First-principles data

- FeSnSe2 (space group P4/nmm): DFT (PBE) magnetic moment per atom 0.00 Bohr magnetons per atom
- Sc3PbN (space group Pm-3m): DFT (PBE) density 6.53 g/cm³, cohesive energy (E_coh) 5.16 eV/atom, density of states at the Fermi level 0.68 per eV per atom
- Nb3Ni3B2P (space group P-62m): DFT (r2SCAN) magnetic moment per atom 0.00 Bohr magnetons per atom
- As2Cl4 (space group P-1): r2SCAN+D4 magnetic moment per atom 0.00 Bohr magnetons per atom
- CoU6O14 (space group R3): r2SCAN+U formation energy from the elements -3.47 eV/atom
- LiCrMoCl7 (space group C2): DFT (r2SCAN) volume 23.2 Å³/atom
- KCuS (space group P6_3/mmc): r2SCAN+rVV10 formation energy from the elements -0.84 eV/atom
- Na2AuAs (space group Cmcm): DFT (r2SCAN) volume 22.4 Å³/atom